First-principles data

| Compound | Case | Method | Remark | EIS relative to neutral DB + H2O(g) [eV] |
|---|---|---|---|---|
| Si dangling bond back-bonded to three Si atoms near the SiO2/Si(001) interface (model 3) | 0.8 Å into the Si from interface 2, total charge 0, reaction: Si• + H2O → Si-OH + H | r²SCAN+rVV10 | one path at one site in one model; the bonds that change differ from those named; the released atom ends up bonded, not free; an end point may not be fully relaxed; the reactants have a lower arrangement; not checked against measurements | -0.29 |